Calculated properties

[HSE06] KHgCdF6 (P312): maximum absolute local magnetic moment on Hg (atomic-sphere integration) = 0.33 μB, maximum absolute local magnetic moment on F (atomic-sphere integration) = 0.18 μB
[HSE06] Tl₂Fe₂Cl₇ (Cm, monoclinic): maximum absolute local magnetic moment on Fe (atomic-sphere integration) = 3.93 μB, maximum absolute local magnetic moment on Cl (atomic-sphere integration) = 0.15 μB
[HSE06] Ba2MnCmO6 (Fm-3m): largest absolute local magnetic moment on Cm (within atomic spheres) = 5.83 μB, maximum absolute local magnetic moment on Mn (atomic-sphere integration) = 2.90 μB
[HSE06] YZnF₆ (Fm3̄m, cubic): maximum absolute local magnetic moment on Zn (atomic-sphere integration) = 0.36 μB, maximum absolute local magnetic moment on F (atomic-sphere integration) = 0.11 μB
[HSE06] Cr₂ZrTaO₈ (Cmmm, orthorhombic): maximum absolute local magnetic moment on Cr (atomic-sphere integration) = 2.51 μB, maximum absolute local magnetic moment on O (atomic-sphere integration) = 0.17 μB
[HSE06] Cs₂KRhOF₅ (I4mm, tetragonal): maximum absolute local magnetic moment on O (atomic-sphere integration) = 0.50 μB, maximum absolute local magnetic moment on Rh (atomic-sphere integration) = 0.29 μB
[HSE06] Ba₃Rh₂ZrO₉ (P6₃/mmc, hexagonal): maximum absolute local magnetic moment on Rh (atomic-sphere integration) = 0.64 μB, maximum absolute local magnetic moment on O (atomic-sphere integration) = 0.11 μB
[HSE06] K₃Li₂GaF₉ (P3̄m1, trigonal): maximum absolute local magnetic moment on F (atomic-sphere integration) = 0.34 μB
[HSE06] K3AgZn2F9 (P-3m1): maximum absolute local magnetic moment on Ag (atomic-sphere integration) = 0.66 μB
[HSE06] Ca3PaN4 (P2/c): maximum absolute local magnetic moment on N (atomic-sphere integration) = 0.43 μB, maximum absolute local magnetic moment on Pa (atomic-sphere integration) = 0.10 μB
[HSE06] CoP₂O₇ (P2₁, monoclinic): maximum absolute local magnetic moment on Co (atomic-sphere integration) = 0.95 μB
[HSE06] Cu₂InBr₈ (C2/m, monoclinic): maximum absolute local magnetic moment on Cu (atomic-sphere integration) = 0.57 μB, maximum absolute local magnetic moment on Br (atomic-sphere integration) = 0.12 μB